DFT results

Q: What does DFT-PBEsol give for HfZrSi2 (hafnium zirconium silicide) (P21/c, no. 14)?
A: The density of states within about 0.4 eV of the Fermi level is 0.291 states/eV per atom and the energy relative to the Pmn21 order is 0.573 meV/atom.

Task: estimate the PBE0 result for Li4AuCuSb2 (lithium gold copper antimonide) (R3m, no. 160) (+3% biaxial strain parallel to (0001)).
Answer: calculated smallest direct gap 0.934 eV